r²SCAN predicts that a neutral tungsten-on-silicon antisite defect (next to 2 Mo, 8 Si and 4 W) in tetragonal ordered W$_{0.5}$Mo$_{0.5}$Si (P4mm, #99) (32-atom cell, from the pure elements) has an energy of formation of 2.74 eV.
GGA-PBEsol gives a neutral Pt vacancy (site 3 of 3) in Th3Pt4 (R-3) (28-atom cell, Th-rich) an energy of formation of 0.44 eV.
r²SCAN predicts that the neutral boron interstitial in monoclinic Ag$_2$Zn$_3$Al$_2$ (C2/m, #12) (28-atom cell, from the pure elements) has an energy of formation of 1.59 eV.
PET-OMAD-S (machine-learned potential) predicts that a neutral zinc monovacancy (next to 6 Pt, 2 Rh and 4 Zn) in monoclinic RhPt$_5$Zn$_6$ (P2/m, #10) (24-atom cell, from the pure elements) has an energy of formation of 2.34 eV.